Within r2SCAN meta-GGA, CaZn2WN4 [Pmn21] is found to have a powder d of 10.1 pm/V, a largest d with pump and harmonic polarised alike of 13.5 pm/V and a Miller ratio of 0.086 pm/V.

Within r2SCAN meta-GGA, orthorhombic Sr2ScAlS5 [Cmc21, No. 36] is found to have a powder d of 3.09 pm/V, a largest d with pump and harmonic polarised alike of 4.60 pm/V and a Miller ratio of 0.045 pm/V.

lithium formate monohydrate (CH3LiO3) was studied in r2SCAN meta-GGA, where its powder d equals 0.55 pm/V, its largest d with pump and harmonic polarised alike equals 0.96 pm/V and its Miller ratio equals 0.333 pm/V.

Within r2SCAN meta-GGA, tetragonal Sr5OS4 [I4, No. 79] is found to have a powder d of 0.71 pm/V, a largest d with pump and harmonic polarised alike of 1.73 pm/V and a Miller ratio of 0.022 pm/V.

Within r2SCAN meta-GGA, BaAg2SnTeS3 [P1] is found to have a powder d of 21.7 pm/V, a largest d with pump and harmonic polarised alike of 42.4 pm/V and a Miller ratio of 0.107 pm/V.

tetragonal AgAuAl2Te4 [I-42m, No. 121] was studied in r2SCAN meta-GGA, where its powder d equals 48.8 pm/V, its largest d with pump and harmonic polarised alike equals 66.6 pm/V and its Miller ratio equals 0.100 pm/V.

Ba2ScInS5 [Cmc21] was studied in r2SCAN meta-GGA, where its powder d equals 5.94 pm/V, its largest d with pump and harmonic polarised alike equals 10.3 pm/V and its Miller ratio equals 0.064 pm/V.

rhombohedral CaBi2PdO6 [R3, No. 146] was studied in r2SCAN meta-GGA, where its powder d equals 24.8 pm/V, its largest d with pump and harmonic polarised alike equals 36.7 pm/V and its Miller ratio equals 0.130 pm/V.

Within r2SCAN meta-GGA, In2GeTe4 [I-4] is found to have a powder d of 175 pm/V, a largest d with pump and harmonic polarised alike of 240 pm/V and a Miller ratio of 0.185 pm/V.

tetragonal MgSnN2 [I-42d, No. 122] was studied in r2SCAN meta-GGA, where its powder d equals 5.10 pm/V, its largest d with pump and harmonic polarised alike equals 6.97 pm/V and its Miller ratio equals 0.051 pm/V.

Within r2SCAN meta-GGA, monoclinic CuNbO3 [P21/c, No. 14] is found to have a powder d of 0.00 pm/V and a largest d with pump and harmonic polarised alike of 0.00 pm/V.

Within r2SCAN meta-GGA, tetragonal Li2CaHfF8 [I-4, No. 82] is found to have a powder d of 0.15 pm/V, a largest d with pump and harmonic polarised alike of 0.20 pm/V and a Miller ratio of 0.077 pm/V.

tetragonal Ba5OS4 [I4, No. 79] was studied in r2SCAN meta-GGA, where its powder d equals 2.50 pm/V, its largest d with pump and harmonic polarised alike equals 6.13 pm/V and its Miller ratio equals 0.065 pm/V.

monoclinic Ba8Bi4O17 [Cm, No. 8] was studied in r2SCAN meta-GGA, where its powder d equals 27.2 pm/V, its largest d with pump and harmonic polarised alike equals 53.9 pm/V and its Miller ratio equals 0.427 pm/V.

Within r2SCAN meta-GGA, Y2TeO6 [P212121] is found to have a powder d of 0.04 pm/V, a largest d with pump and harmonic polarised alike of 0.06 pm/V and a Miller ratio of 0.002 pm/V.

Within r2SCAN meta-GGA, InAlP2 [P-4m2] is found to have a powder d of 26.9 pm/V, a largest d with pump and harmonic polarised alike of 36.8 pm/V and a Miller ratio of 0.068 pm/V.